clean (0001) facet of Co, reaction hexyne → C6H9* + H* (by C-H scission; hexyne = 3-hexyne), in-plane cell area 0.84 nm²; RPBE//r2SCAN+rVV10 (remark: not checked against measurements); reaction energy before product desorption, relative to the separated reactants, with the surface annealed: -1.00 eV